Computed values

Crystal & Symmetry & Case & Method & Remark & Result \\
\hline
adsorbate-free Cu(100) surface & - & ordered monolayer of the carboxylic acid C7H5F9O2 (R-COOH → RCOO* + ½ H2, R = 1H,1H,2H,2H-perfluorohexyl), 2.25 molecules/nm², 1 per cell & rev-vdW-DF2 & - & number of gauche bonds in the tails 0 per cell; mean number of bonds to the surface 3 per molecule; mean bond length from the molecule's O to the surface's Cu 2.07 Å \\
cubic diamond (carbon) & - & complex of a substitutional B dopant and a lattice vacancy, spin magnetic moments of 1 and 0 μB in charge states -2 and -3, respectively & DFT-r2SCAN & the pair isn't bound at some charges; an unsure charge correction; one charge would lose its carrier to a band; this method missed its lab check & transition level above valence band (-2/-3) 4.58 eV; transition level below conduction band (-2/-3) -0.23 eV \\
GaAlAs₂ (P-4m2) at a substitutional Cd doping level of 1.4×10²¹/cm³ (12.5% of Al positions) & - & ordered alloy supercell, periodic charge-neutral doping, pristine r2SCAN lattice constants, SOC not included & DFT-r2SCAN & the same calculation in HSE06 missed its lab check; the mass is rough, as the band is strongly mixed & optical effective mass of the holes 0.534 m_e; unscreened plasma energy 1.88 eV \\
zinc-blende ZnS & F-43m & vanadium (V, which isn't a vacancy) on Zn's site, net spin 2 μB at charge +1 and 3 μB at charge 0 & HISS & such values missed their lab check & vertical emission energy if radiative (electron capture at charge +1) 1.58 eV; vertical photoionization energy (electron release from charge 0) 2.69 eV; vertical emission energy if radiative (hole capture at charge 0) 1.23 eV; vertical photoionization energy (hole release from charge +1) 2.34 eV \\
Ir(111), with a quarter layer of O in fcc hollows (2×2) & - & Cl atom (in Cl4Ta; bonded to Ta) of reacted TaCl5 (split into Cl4Ta (on Ir and O) and Cl (on Ir)), coverage 0.98 per nm² & PBEsol ΔSCF on r2SCAN+rVV10 geometries & not checked against measurements; other products may be lower & core-level Cl 2p3/2 binding-energy shift (relative to Cl bonded to Ta in gaseous TaCl5, a mean over 5 such atoms, after adding the adsorbate-free surface's work function) -2.20 eV \\
bare Pt(111) slab & - & C atom (bonded to H, O and 2 C) of intact adsorbed iPrOH, coverage = 0.94/nm2 & r2SCAN ΔSCF on r2SCAN+rVV10 geometries & - & core-level C 1s binding energy (from the Fermi level, calibrated to one measured line) 285.69 eV \\
amorphous MgAl2O4 & - & one He atom, at one cell's lowest site, centred 2.47 Å from the nearest atom of the undisturbed glass, closest contact He to Al 2.49 Å & rev-vdW-DF2 on r2SCAN+rVV10 geometries & not checked against measurements; a learned potential made the glass & solution energy (from the free gas, negative if bound) 0.30 eV \\
adsorbate-free W(110) surface & - & ordered monolayer of C6H6O (R-OH → RO* + ½ H2, R = phenyl), 4.72 molecules/nm², 2 per cell & BEEF-vdW on rev-vdW-DF2 geometries & not checked against measurements; a ring has leant over, and binds through its carbons & reaction energy per molecule (from the uncoated surface and the gas, negative if favourable) -1.38 eV \\
homogeneous gas reaction in which TiH(CH₃)Cl₂ and SiH₄ swap ligands to yield TiH₂(CH₃)Cl and SiH₃Cl & - & - & CCSD(T)//ωB97X-D3(BJ) & not checked against measurements; the saddle lies below the separated products; its basis overbinds saddles with such heavy atoms, so the barrier is probably too low & activation enthalpy at 298 K (from separated reactants, singlet path) 104.0 kJ/mol \\
bare Pd(111) slab & - & N atom (in F2N; bonded to 2 F, and to Pd of the surface) of reacted NF3 (split into F2N (on Pd) and F (on Pd)), coverage = 0.95/nm2 & RPBE ΔSCF on r2SCAN+rVV10 geometries & its lab check passed, but had no case like this; other products may be lower & core-level N 1s binding energy (from the Fermi level, calibrated to one measured line) 400.65 eV \\
polar o-Hf₀.₅Zr₀.₅O₂ with 6.25% of the cations replaced by Sn & - & +2% biaxial strain relative to the polar phase's (111) plane, lowest-energy orientation for this phase, one Hf₁₅Zr₁₅Sn₂O₆₄ SQS cell & r2SCAN+rVV10 & - & effective coordination number of O 3.3; mean bond length of O 2.141 Å \\
clean hexagonal La₂O₃(0001) & - & O atom (bonded to C; O-C 1.15 Å) of intact adsorbed Mo(CO)6, coverage = 0.83/nm2 & PBEsol ΔSCF on r2SCAN+rVV10 geometries & its lab check passed, but had no case like this; a bond of the surface opens; a little less sure, as it converged slowly & core-level O 1s binding energy (from the vacuum level of the adsorbate-free surface, calibrated to one measured line) 537.34 eV \\
second intermediate in the aqueous cleavage of the Ti-O bond of Ti(OSiH3)2(OH)-OSiH3 (a cluster model of a silicate of Ti) by HF2⁻ & - & 3 further explicit waters, etchant at 1 mol/L, a path on which the metal first binds the new group; at this point: with the bond whole and a new group other than water on the metal & B3LYP-D4/C-PCM & - & Ti-O distance (bond to the leaving group) 1.850 Å \\
amorphous Ga-Zn oxide (Ga:Zn = 5:1) & - & Ga atom (bonded to 4 O; 3.99 Å from the defect) at an O vacancy with one H 2.0 Å away (charge -1; as H on metal; the missing O was bonded to 3 Ga; the metals nearest to the vacant site are Ga at 1.2 Å, Ga at 1.5 Å, Ga at 2.9 Å, Ga at 3.3 Å and Ga at 3.5 Å) & LAK on r2SCAN geometries & such values missed their lab check; a learned potential made the glass; metals trap two of the electrons; includes a lasting rearrangement of the glass & quadrupole coupling C_Q of ⁷¹Ga 16.9 MHz \\
a-In-Zn-O (cation ratio In:Zn = 1:5) & - & 9 O atoms (those within 4 Å of the defect) at an O vacancy holding one H (charge -1; as H on metal; the missing O was bonded to 4 Zn; nearest metals Zn at 1.9 Å, Zn at 1.9 Å, Zn at 2.0 Å, Zn at 2.5 Å and In at 3.0 Å) & DFT-r2SCAN & not checked against measurements; a learned potential made the glass; it may ionize in a larger cell; metals trap two of the electrons, and in HSE06 such forms are almost never as stable as charge +1; without the cell's charged background, about 0.2 eV higher per unit of positive charge & mean initial-state O 1s binding-energy shift (relative to the same atoms without the defect) -0.03 eV \\
amorphous multicomponent oxide with In, Ga and Zn cations in a mole ratio of 2:1:2 & - & In atom (bonded to 5 O at 2.04 to 2.29 Å), melt-quench model no. 5, without defects & r2SCAN with semicore states & such values missed their lab check, which had only other elements; a learned potential made the glass & quadrupole coupling C_Q of ¹¹⁵In 212 MHz \\
ZnTe & F-43m & vacancy of Te next to interstitial H, charge +1, C2v symmetry, local vibrational mode: the 2nd highest of 4 found about its light atoms, a bend or wag of H across its bonds to Zn and Zn & DFT-r2SCAN & - & share of the mode's kinetic energy (on the defect's H) 0.99; angle of the motion from a ⟨100⟩ direction (for the defect's H) 0 degrees \\
zirconium(III) nitride (ZrN) & Fm3̄m & Y diffusion by exchange with a vacancy, substitutional on the Zr site, paired with V_Zr & PBEsol on r2SCAN geometries & not checked against measurements & solute-vacancy binding energy (positive if they attract) 0.03 eV \\
α-cristobalite SiO2(101) with 4.9 single silanols per nm² & - & reaction O-H* + O-SiCl3* → (O)2SiCl2* + HCl (later ligand exchange; following O-H* + SiCl4 → O-SiCl3* + HCl; the grafted Si is bonded to one O of the surface), 1.63 nm² cell & r2SCAN+rVV10 & - & H-Cl distance at the transition state (a bond that the reaction forms) 1.70 Å; Si-O distance at the transition state (a bond that the reaction forms) 1.78 Å; O-H distance at the transition state (a bond that the reaction breaks) 1.08 Å; Si-Cl distance at the transition state (a bond that the reaction breaks) 2.52 Å; lower bound on the transition state's imaginary frequency 206 cm-1 \\
polar o-Hf₀.₇₅Zr₀.₂₅O₂ with 12.5% of the cations replaced by La and 3.12% of the O sites left vacant as compensation & - & stress-free cell, one SQS of composition Hf₂₁Zr₇La₄O₆₂, uniform +P to -P reversal, polar ↔ spacer layers & r2SCAN+rVV10 & not checked against measurements; the band's highest image may be no saddle & switching barrier 97.7 meV per formula unit \\
amorphous multicomponent oxide with In, Ga and Zn cations in a mole ratio of 1:3:2 & - & O atom (bonded to 2 In and 2 Ga; 3.28 Å from the defect) at an O vacancy (charge 0; the missing O was bonded to 1 In and 2 Ga; nearest metals Ga at 1.6 Å, Ga at 1.8 Å, In at 2.5 Å, Ga at 3.0 Å and Zn at 3.2 Å) & HSE06 on r2SCAN geometries & such values missed their lab check; a learned potential made the glass & quadrupole coupling C_Q of ¹⁷O 3.40 MHz \\
amorphous Ga-Zn oxide (Ga:Zn = 1:2) & - & O atom (neighbours Ga at 1.88 Å (which has 5 O), Zn at 1.97 Å (4 O), Zn at 1.98 Å (3 O), Zn at 1.98 Å (3 O); 2.61 Å from the defect) at an O vacancy (charge 0; the missing O was bonded to 1 Ga and 2 Zn; nearest metals Ga at 1.5 Å, Zn at 1.5 Å, Zn at 2.1 Å, Ga at 3.2 Å and Zn at 3.4 Å), 1 eV broadening, energy scale calibrated to ZnO's measured peak & r2SCAN with half a core hole & such values missed their lab check; a learned potential made the glass & onset of the O K-edge absorption (where the cross-section reaches 0.25 Mb) 531.62 eV; centroid of the O K-edge absorption (over 528 to 548 eV) 539.16 eV; peak energy of the O K-edge absorption (the only peak) 537.5 eV \\
monoclinic zirconium(IV) oxide & - & substitutional As on the O site, O site with 3 Zr ligands, mean bond length 2.09 Å, net spin moment 0 μB when the charge is +7 and 1 μB when it is +6 & DD-r2SCAN & it has rearranged away from the named sites; one charge is never the lowest (negative U); an unsure charge correction & mass-weighted displacement ΔQ between the charge states (+7/+6) 5.80 amu^½ Å; largest displacement of an atom between the charge states (+7/+6) 0.62 Å \\
a-In-Ga-O (cation ratio In:Ga = 3:1) & - & O atom (bonded to 4 In; 3.89 Å from the defect) at an O vacancy (charge +2; the missing O was bonded to 3 In and 1 Ga; nearest metals In at 2.2 Å, Ga at 2.2 Å, In at 2.3 Å, In at 2.5 Å and In at 3.3 Å) & LAK on r2SCAN geometries & such values missed their lab check; a learned potential made the glass; the structure isn't a minimum in HSE06 & quadrupole coupling C_Q of ¹⁷O -1.66 MHz \\
GaN(101̄0) surface with each top-layer Ga capped by one NH₂ and each top-layer N by one H & - & band of the bend of NH bonded to Ga and Hf (one mode per cell) at the reacting site after the step N-H* + HfCl4 → N-HfCl3* + HCl, supercell cross-section 1.0 nm² & rev-vdW-DF2 & the product may have lower forms & harmonic wavenumber 997 cm-1 \\
tetragonal (P42/nmc) ZrO2 with Eu on 6.25% of the cation sites and compensating vacancies on 1.56% of the O sites & - & stress-free, one quasi-random Zr30Eu2O63 cell & r2SCAN+rVV10 & this method missed its lab check & energy relative to the polar Pca21 phase -2.2 meV per formula unit \\
4H-SiC & P63mc & Hg on Si's site, 4H polytype, charge -1, spin 1/2, on the hexagonal site of Si, about C1 symmetry, nucleus: Si with 4 C at 1.84 to 1.90 Å, 1.84 Å from the atom with the most spin, mean of 2 alike & r2SCAN on HSE06 geometries & the isotropic part lacks core polarization & isotropic ²⁹Si hyperfine coupling a 19.5 MHz; axial ²⁹Si hyperfine coupling b (A∥ = a + 2b) -0.22 MHz \\
zircon-type hafnium(IV) silicate & - & complex of substitutional Al on the Si site and substitutional Y on the Hf site, charge -1, spin 1/2, about Cs symmetry, nucleus: Hf with 8 O at 2.11 to 2.27 Å, 4.27 Å from the atom with the most spin & r2SCAN on HSE06 geometries & - & net spin on the atom (in its Voronoi cell) 0.000 electrons \\
gallium monophosphide (GaP) & - & antisite Ga on the P sublattice, charge -1, spin 1/2, about Cs symmetry, nucleus: Ga with 1 Ga at 2.35 Å and 3 P at 2.37 to 2.38 Å, 2.35 Å from the atom with the most spin & DD-PBE0 on HSE06 geometries & - & net spin on the atom (in its Voronoi cell) 0.005 electrons \\
hafnium zirconate (HfZrO₄) & P2₁ & Fe interstitial, atomically ordered alloy, growth limit most favourable to defect formation, iron chemical potential of 0 eV measured from the element & r2SCAN with HSE06 band edges & a lower state may be missing; an unsure finite-size correction; not checked against measurements & formation energy with Fermi level at valence band top (charge +5) -6.61 eV \\
step CH₃CH₂OH* → CH₂CH₂OH* + H* on hfac-precovered Rh(111) (1.3 hfac/nm²) & - & 1.57 nm² cell, hfac: hexafluoroacetylacetonate & harmonic transition-state theory on r2SCAN+rVV10//rev-vdW-DF2 & the same calculation in rev-vdW-DF2 missed its lab check on clean surfaces' barriers; the slab's lower magnetic state isn't used & log10 of the forward rate constant in s⁻¹ (200 °C) 6.7; log10 of the forward rate constant in s⁻¹ (300 °C) 7.6; log10 of the forward rate constant in s⁻¹ (400 °C) 8.3; log10 of the backward rate constant in s⁻¹ (300 °C, per site at unit coverages) 7.4 \\
bixbyite diindium trioxide & - & complex of substitutional Ga on the In site and substitutional Mg on the In site, charge 0, spin 1/2, on the In site with 6 O at a mean 2.18 Å and the In site with 6 O at a mean 2.19 Å, about C1 symmetry, nucleus: In with 5 O at 2.11 to 2.20 Å, 2.57 Å from the atom with the most spin & PBEsol on HSE06 geometries & a lower, rearranged state exists & quadrupole coupling eQVzz/h of ¹¹⁵In -131 MHz; net spin on the atom (in its Voronoi cell) 0.000 electrons \\